Simulation summary

Calculations on an O atom (neighbours Ga at 1.91 Å (which has 4 O), Zn at 1.97 Å (4 O), Zn at 2.05 Å (5 O), In at 2.63 Å (6 O); 1.75 Å from the defect) at an O vacancy (charge +2; the missing O was bonded to 1 In, 1 Ga and 1 Zn; nearest metals Ga at 1.7 Å, Zn at 2.4 Å, In at 2.9 Å, Zn at 3.1 Å and In at 3.6 Å) in amorphous phase of InGaZnO₄ (270 K/ps quench) with r²SCAN ΔSCF (remark: not checked against measurements; a learned potential made the glass; the structure isn't a minimum in HSE06; without the cell's charged background, about 0.2 eV higher per unit of positive charge) yield a core-level O 1s binding-energy shift (relative to its element's mean in the defect-free film) of 0.49 eV.